DFT results

Formula	Space group	Functional	Volume per atom [Å³/atom]
Bi2 La1	C2/m	r2SCAN+rVV10	32
Be5Si2N6	C2	HSE06	8